Within DFT-LDA, intermetallic Ti3Mo [Immm] (constrained to the V3Mo lattice) is found to have a density of states within about 0.2 eV of the Fermi level of 1.277 states/eV per atom and a mean Fermi velocity of 3.263 10⁵ m/s.